Computed values

We ran PBEsol on r²SCAN+rVV10 geometries on an unsupported slab model of β-Ga2O3(100) built from 6 cation layers of the C2/m crystal (indexed on a 12.2 × 3.0 × 5.8 Å cell, 2×1 cell, bare, doped with 1 Si for Ga and 1 N for O per 35 Å² cell, dopants in the second cation layer) (remark: not checked against measurements) and found that its solution energy (taking up α-cristobalite and NH3 and giving off β-Ga2O3 and H2O) is 1.772 eV per Si and its change in vacuum-level offset upon doping (face nearer the dopants minus far face) is -0.63 eV.
When a freestanding ZrO2 membrane with (111) faces and 6 cation layers, derived from the polar oIII polymorph (Pca2_1) (1 Si_Zr per 1×2 surface cell (92 Å²) in cation layer 1 from the P+ surface, 2 × (OH⁻ on P+, H⁺ on P−) adsorbed per cell, polar axis ∥ [001]) is calculated with LDA on r²SCAN+rVV10 geometries (remark: not checked against measurements; includes a lasting rearrangement of the host), the silicon doping energy ΔE for film + SiO2 (α-cristobalite) → doped film + ZrO2 (monoclinic) is -0.056 eV per Si.
When a free-standing (111) film of 6 cation layers cut from polar orthorhombic (Pca21) HfO2 (polar axis c, 1×2 cell, with 2 × (OH⁻ added on the positive face and H⁺ added on the negative face), doped with 1 Si for Hf per 90 Å² cell, dopants in the outermost cation layer at the polarization's negative face) is calculated with r²SCAN+rVV10 (remark: not checked against measurements), the silicon doping energy ΔE for film + SiO2 (α-cristobalite) → doped film + HfO2 (monoclinic) is 0.767 eV per Si.
We ran r²SCAN on r²SCAN+rVV10 geometries on a free-standing (111) film of 6 cation layers cut from polar orthorhombic (Pca21) Hf0.5Zr0.5O2 (polar axis c, Hf and Zr in alternate planes, with 1 × (OH⁻ added on the positive face and H⁺ added on the negative face), doped with 1 Si for Hf per 45 Å² cell, dopants in the outermost cation layer at the polarization's negative face) (remark: not checked against measurements; includes a lasting rearrangement of the host) and found that its silicon doping energy ΔE for film + SiO2 (α-cristobalite) → doped film + HfO2 (monoclinic) is 0.781 eV per Si.
We ran one-shot HSE06 on r²SCAN+rVV10 orbitals and geometries on a free-standing (101) film of 6 cation layers cut from anatase (I41/amd) TiO2 (2×1 cell, bare, doped with 1 Si for Ti per 39 Å² cell, dopants in the second cation layer) (remark: not checked against measurements) and found that its solution energy (taking up α-cristobalite and giving off rutile TiO2) is 1.136 eV per Si.